Computed values

With HSE, we obtain for vacant O site near the boundary between non-crystalline SiO2 and non-crystalline InGaZnO4 (model 2) (distance to interface 1 = 4.4 Å, in a-SiO2, Si coordination number 2) (remark: one site in one model; a metastable level; a nearby site is lower; a lower state of another sort isn't counted; not converged with the cell's size; this method missed its lab check) a (+2/+1) charge transition level above the a-InGaZnO4 VBM of 2.40 eV, a depth of the (+2/+1) defect level below the conduction band edge of amorphous InGaZnO4 of 0.23 eV, a (+2/+1) charge transition level above the a-SiO2 VBM of 3.63 eV and a depth of the (+2/+1) defect level below the conduction band edge of amorphous SiO2 of 3.84 eV. With TASK, we obtain for an O vacancy with added N near the interface of amorphous Al2O3 on amorphous InGaZnO4 (0.2 Å into the amorphous InGaZnO4 from interface 1) (remark: one site in one model; a metastable level in HSE06; includes a wider rearrangement of the stack; the same calculation in HSE06 missed its lab check) a (+3/+2) charge transition level above the a-InGaZnO4 VBM of 1.15 eV and a (+2/+1) charge transition level above the a-InGaZnO4 VBM of 1.31 eV. With HSE, we obtain for an O vacancy with added H near the interface of amorphous HfO2 on amorphous InGaZnO4 (5.7 Å into the amorphous HfO2 from interface 1) (remark: one site in one model; a metastable level; this method missed its lab check) a (+2/+1) charge transition level above the a-InGaZnO4 VBM of 1.25 eV.